DFT results

Within DFT (LDA), Fe₆Co₄NiPd (C2/m) is found to have a net magnetic moment of 1.9 μB per atom.
Within PBEsol+SOC, GdIr₂Ga₂ (I4/mmm) (+2% strain along [001], no Poisson relaxation) is found to have a net magnetic moment of 1.4 μB per atom.
Within hybrid DFT (HSE06), BaCo₂F₆ (P-31m) (uniaxial [11-20] strain of +1.6%) is found to have a net magnetic moment of 0.7 μB per atom.
AcCuF₆ (C2/m) (7.5 GPa) was studied in DFT (PBEsol), where its net magnetic moment equals 0.0 μB per atom.
MnCo₂AgN (P4/mmm) was studied in PBEsol+SOC, where its net magnetic moment equals 1.2 μB per atom.
Within LDA+SOC, CrSe₂ (Pa-3) is found to have a net magnetic moment of 0.7 μB per atom.
YTiBr₆ (R3) was studied in PBEsol+SOC, where its net magnetic moment equals 0.1 μB per atom.
Ir₂AsPO₈ (Imm2) was studied in r2SCAN+rVV10, where its net magnetic moment equals 0.0 μB per atom.
Within r2SCAN+rVV10, TiNi2Pb (Fm-3m) (on the lattice of TiNi2Sn) is found to have a net magnetic moment of 0.0 μB per atom.
Within DFT (r2SCAN), Sr₄MnPdO₆ (C2/m) is found to have a net magnetic moment of 0.3 μB per atom.
Within DFT (r2SCAN), ordered MnIn₀.₅Ga₀.₅ (P4/mmm) is found to have a net magnetic moment of 1.8 μB per atom.
MnCu2SiS4 (Pmn21) was studied in mBJ, where its net magnetic moment equals 0.6 μB per atom.
Within AM05, FeZnSn₂O₆ (R3) is found to have a net magnetic moment of 0.4 μB per atom.
Within PBEsol+U, paramontroseite VO₂ (Pnma) is found to have a net magnetic moment of 0.3 μB per atom.
Ba₂LaRuO₆ (R-3) (+2% strain along [0001], no Poisson relaxation) was studied in mBJ (remark: not the ground state), where its net magnetic moment equals 0.3 μB per atom.
CoAl₄ (R-3m) was studied in r2SCAN+rVV10, where its net magnetic moment equals 0.2 μB per atom.